1. yttrium scandium indium nitride (Y2ScInN4) (No. 8): DFT (LDA) CBM effective mass 0.37 m₀
2. Cd5S2Se2Te (No. 119), ε_[001] = -4.5%, uniaxial: PBEsol+D3 CBM effective mass 0.08 m₀
3. Cd2V2O7 (cadmium pyrovanadate) (No. 12), -3.6% biaxial strain parallel to (001): DFT (PBE) CBM effective mass 1.62 m₀
4. gallium bromide (Ga4Br7) (No. 166), +0.75% biaxial strain parallel to (0001): DFT (PBEsol) CBM effective mass 0.48 m₀
5. tetragonal LiYO2 (I41/amd): DFT (PBEsol) CBM effective mass 0.47 m₀
6. silver tantalum niobium oxide (Ag2TaNbO6) (No. 148): DFT (PBE) CBM effective mass 0.45 m₀
7. strontium magnesium platinum oxide (Sr3MgPtO6) (No. 167), ε_[1-100] = -1.6%, uniaxial: revPBE (remark: doubtful) CBM effective mass 3.72 m₀
8. InGa2Sb2As (No. 156), at a pressure of 6 GPa: DFT (PBEsol) (remark: doubtful: the gap is so narrow that the bands may be inverted) CBM effective mass 0.03 m₀
9. MnCl2, sheet, on the lattice of MgCl2: DFT (PBEsol) CBM effective mass 1.30 m₀
10. CdMg3S2Se2 (No. 156): DFT (PBEsol) CBM effective mass 0.18 m₀
11. indium aluminum oxide (InAl3O6) (No. 148): DFT (r2SCAN) CBM effective mass 0.39 m₀
12. GeSnBr2I2 (No. 160), ε_[1-100] = -2.4%, uniaxial: DFT (PBE) CBM effective mass 0.36 m₀
13. hafnium zirconium oxide (Hf2Zr3O10) (No. 166): DFT (PBE) CBM effective mass 1.05 m₀
14. TiSi4C5 (R3m): GFN1-xTB (tight binding) CBM effective mass 1.43 m₀
15. cubic CsO4Cl, ε_[110] = -0.5%, uniaxial: DFT (LDA) CBM effective mass 0.58 m₀
16. InB7N8 (No. 35): PBEsol+D3(BJ) CBM effective mass 0.73 m₀
17. calcium bismuth tantalum oxide (Ca2BiTaO6) (No. 25): TPSS CBM effective mass 2.06 m₀
18. Mg2TiGeO6 (No. 146), -2.4% biaxial strain parallel to (10-10): AM05 CBM effective mass 1.37 m₀
19. Sn2Ge3SiN8 (No. 5), +2.4% biaxial strain parallel to (001): DFT (PBE) CBM effective mass 0.15 m₀
20. Cd5Zn5S2Te8 (Cm), -1% biaxial strain in the (100) plane: DFT (PBEsol) (remark: doubtful: the gap is so narrow that the bands may be inverted) CBM effective mass 0.07 m₀
21. BaSrHfSnO6 (No. 131), (001)-plane biaxial strain: -4.5%, cell clamped out of plane: DFT (PBEsol) CBM effective mass 0.43 m₀
22. MoSeS (P-6m2): RPBE CBM effective mass 0.67 m₀
23. strontium hafnium titanium oxide (Sr2HfTiO6) (No. 38): DFT (LDA) CBM effective mass 2.01 m₀
24. HfSiC2 (No. 186): DFT (PBEsol) CBM effective mass 0.49 m₀